First-principles data

compound	space group	system	functional	remark	A<sub>iso</sub>(⁶¹Ni) [MHz]
monoclinic ZrO2	P21/c	Ni on Zr's site, charge -2, spin 1, about C1 symmetry, nucleus: Ni with 5 O at 1.98 to 2.27 Å, part of the defect and with the most spin	PBEsol on HSE06 geometries	transition-metal guests' couplings missed their lab check; much of the isotropic part may be the PAW potential's error; the orbital term is left out, and may be large	57.3